When a Cl atom (bonded to W, and to Ir of the surface; Cl-W 2.82 Å, Cl-surface Ir 2.34 Å) of intact adsorbed WOCl4 on Ir(111)-(2×2)-O (θ = 1/4, fcc sites) (at a coverage of 0.98/nm²) is calculated with r²SCAN ΔSCF on r²SCAN+rVV10 geometries (remark: not checked against measurements; partly dissociated, with a bond stretched by over 18%; at best metastable, as a reacted form is lower; a bond of the surface opens), the BE(Cl 2p3/2) + Φ(adsorbate-free surface) − BE(Cl 2p3/2, Cl bonded to W in WOCl<sub>4</sub> gas) is -2.90 eV, the Cl 2p3/2 BE shift, initial-state part (adsorbate-free surface WF added, reference: Cl bonded to W in gas-phase WOCl<sub>4</sub>) is -0.47 eV and the Cl 2p3/2 BE shift due to final-state effects, referenced to Cl bound to W in WOCl<sub>4</sub> vapor (WF of the adsorbate-free surface added to the BE) is -2.43 eV.

When an ordered monolayer of the carboxylic acid C8H8O2 (R-COOH → RCOO* + H*, R = benzyl, H* on a surface anion) on clean (101) facet of anatase-phase TiO<sub>2</sub> (coverage 2.58 molecules nm⁻², 1 per surface cell) is calculated with optB88-vdW on rev-vdW-DF2 geometries (remark: this kind of calculation missed its lab check; such changes were mostly too negative), the work function shift ΔΦ on coating (vacuum-level step, excluding band bending) is -1.29 eV.

We ran hybrid DFT (HSE06) on a single titanium adatom on a free-standing 2H-WSe<sub>2</sub> monolayer compressed biaxially by 2% (remark: the same atoms are lower as another defect; not checked against measurements) and found that its neutral formation energy referenced to hcp Ti is 3.12 eV.

When 1L Ga<sub>2</sub>SeTe<sub>2</sub> (α-In<sub>2</sub>Se<sub>3</sub> prototype, bottom→top Te-Ga-Se-Ga-Te) (with sixfold metals and the middle anion centred (AbCaB), on the polar form's lattice) is calculated with DFT (PBEsol) (remark: not checked against measurements; the gap closes away from the polar form, so it's sensitive to the k-mesh), the ΔE<sub>tot</sub> w.r.t. the polar polymorph is 539.76 meV per 5-atom cell.

We ran TASK on an interfacial N dangling bond backed by three Ga, with F added, in Si<sub>3</sub>N<sub>4</sub> on the polar faces of GaN (1.1 Å from the Si<sub>3</sub>N<sub>4</sub>/N-face GaN(000-1) interface (interface 2), on the GaN side) (remark: one site in one model; a lower structure may be missing; the passivant doesn't stay bonded at the defect; the defect moves or rebonds away from this site; a nearby site is lower; a lower state of another sort isn't counted; its depth differs with its charge; the same calculation in HSE06 missed its lab check) and found that its energy of the 0/-1 transition level relative to the valence-band edge of GaN is 0.09 eV.

When interstitial hydrogen near the interface between amorphous La<sub>2</sub>O<sub>3</sub> and the underlying amorphous HfO<sub>2</sub> (5.2 Å inside a-HfO<sub>2</sub> from interface 1, coordinated by 1 O (q = +1) or 3 Hf (q = -1), E<sub>F</sub> = E<sub>V</sub> of a-La<sub>2</sub>O<sub>3</sub>, H<sub>2</sub> molecule reference) is calculated with HISS (remark: one site in one model; the H stays a proton, with its electrons on the stack's own atoms; not checked against measurements), the defect formation energy in charge state 0 is 2.68 eV.

We ran PBEsol on HSE06 geometries on a nearest-neighbor Hf<sub>Al</sub>–Hf<sub>Al</sub> pair in w-AlN (charge -1, spin 1/2, about Cs symmetry, nucleus: Al with 4 N at 1.86 to 1.90 Å, 3.14 Å from the atom with the most spin, mean of 2 alike) and found that its aluminum-27 nuclear quadrupole coupling eQV_zz/h is 1.16 MHz and its Voronoi spin population of the atom is 0.004 electrons.

We ran rev-vdW-DF2 with spin-orbit coupling on a bilayer of GaSe-type Ga2SSe (S-Ga-Ga-Se from the bottom) on GaSe-type Ga2SSe (Se-Ga-Ga-S from the bottom) in AbbA BaaB stacking (sites lettered from the bottom, anions in capitals) (remark: not checked against measurements) and found that its highest valence-band energy minus the top-side vacuum energy, at 0.14 of the way from the Γ point to the K point is -5.774 eV, its fraction of the VBM state localized on layer 1 from the bottom is 50 %, its fraction of the VBM state localized on layer 2 from the bottom is 50 %, its conduction band edge at Γ with respect to the vacuum level above the slab is -4.095 eV, its fraction of the CBM state localized on layer 1 from the bottom is 50 % and its fraction of the CBM state localized on layer 2 from the bottom is 50 %.

We ran r²SCAN with a full core hole on a hydroxyl's O at interstitial H (charge +1) in amorphous InGaZnO4 of low density (5.53 g/cm³) (remark: such values missed their lab check; a learned potential made the glass; some sites aren't minima in HSE06; some sites include a lasting rearrangement of the glass) and found that its first-moment (centroid) shift ΔE of the O K-edge absorption versus the same atom in the defect-free host, mean for 37 sites is 0.87 eV, its defect-induced shift of the O K-edge XAS centroid for the same atom (lowest of 37 sites) is 0.48 eV, its maximum signed shift among 37 sites of the O K-edge NEXAFS centroid from that of the same atom in the defect-free cell is 1.31 eV, its site-to-site variation in the centroid shift of the oxygen K-edge absorption spectrum (1σ, 37 sites) is 0.20 eV, its shift of the intensity-weighted mean energy of the oxygen K-edge absorption from the same atom's defect-free value, averaged across the 7 sites where the absorber is bound to 1 Ga and 2 Zn is 0.71 eV and its average defect-induced shift in the spectral centroid of the O K edge, same atom with and without the defect, for the 6 absorbing sites bonded to 2 In is 0.94 eV.

We ran r²SCAN+rVV10 on the band of the Si-O stretch of OH bonded to Si (mixed with the bend of OH bonded to Si; motion of the slab's own bonds; the lower in wavenumber of 2 such; 2 modes per cell) at the reacting site before the step O-SiMe3* + AlMe2(OiPr) → O-AlMe(OiPr)* + SiMe4 (earlier: SiMe3(NMe2) binds at O-H and loses NMe2 as HNMe2) on hydroxylated α-cristobalite SiO<sub>2</sub>(101) (single silanols, 4.9 OH/nm²) (1.6 nm² supercell) (remark: such values missed their lab check in r2SCAN+rVV10) and found that its min. harmonic freq. in the band is 897 1/cm, its harmonic vibrational frequency of the band's highest mode is 912 1/cm, its harmonic vibrational wavenumber for light polarised along the surface normal is 909 1/cm and its harmonic frequency for in-plane polarization is 903 1/cm.

We ran one-shot HSE06 on r²SCAN+rVV10 orbitals and geometries on a free-standing (-111) slab of monoclinic (P21/c) Hf<sub>0.5</sub>Zr<sub>0.5</sub>O<sub>2</sub> with 6 cation layers (Hf and Zr in alternate planes, with 2 H2O taken up on each face, doped with 1 Sr for Hf and 1 O vacancy per 44 Å² cell, dopants in the middle layers) (remark: not checked against measurements; sensitive to the arrangement of H; the k-mesh can miss a band edge) and found that its ionization energy of the face with the higher pre-doping vacuum level is 7.27 eV, its vacuum level minus VBM at the face whose vacuum level was lower before doping is 7.35 eV, its χ at the face whose vacuum level was higher before doping is 2.10 eV, its electron affinity at the face with the lower vacuum level before doping is 2.17 eV and its calculated band-gap energy (counting any surface states) is 5.2 eV.

We ran ωB97M-V/SMD//B3LYP-D4 on the first transition state in the aqueous cleavage of the Si-H bond of Si(OH)-H on an edge of a ten-atom cage cut from silicon and capped with H, as on a (100) face (a cluster model of silicon) by HF with H3O⁺ (3 further explicit waters, etchant at 1 mol/L, its parts already together, associative path; at this point: Si-F forms and H transfer) and found that its Wiberg bond order (WBO) of the silicon–hydrogen bond to the leaving group is 0.93, its intrinsic atomic orbital partial charge on the central silicon atom is 0.65 e, its IAO charge on the leaving H is -0.12 e and its Si-F Wiberg bond order (forming bond) is 0.17.

We ran r²SCAN+rVV10 on r²SCAN geometries on an extra rhodium atom in phosphosilicate glass with a 1:8 P-to-Si ratio (charge state q = +1, electron chemical potential at midgap, average over the cells' most stable sites) (remark: not checked against measurements; the glass is a bond-switching model) and found that its heat of solution relative to bulk Rh is 3.18 eV and its solution energy relative to a free rhodium atom is -2.61 eV.

We ran optB88-vdW//rev-vdW-DF2 on Mo(PhEt)2 adsorbed on Mo(110) precovered with 9.1 CO per nm² (1.75 nm² cell, PhEt: ethylbenzene) (remark: the same calculation in rev-vdW-DF2 missed its lab check on clean surfaces; includes a transfer of charge that depends on the cell, and is probably overstated) and found that its E<sub>ads</sub> (negative if bound) is -2.36 eV.

We ran B3LYP-D4/C-PCM with no outer waters on [Si(C<sub>9</sub>H<sub>6</sub>NO)(OH)<sub>4</sub>]⁻ in aqueous solution (trigonal bipyramidal, singlet, ligand bound by 1 phenolic O; ligand, in any protonation state: 8-hydroxyquinolinate) and found that its bond length r(O-H) at the H bearing the most positive charge is 0.967 Å, its zero-point vibrational energy is 493.1 kJ mol⁻¹ and its coordination number of Si is 5.

We ran binary-encounter-Bethe (BEB) theory on G0W0 levels//ωB97X-D3(BJ) on gaseous SbCl3(NMe3) (name: trichloro(trimethylamine)antimony) (remark: this method missed its lab check) and found that its maximum total electron-impact ionization cross section is 26.5 Å².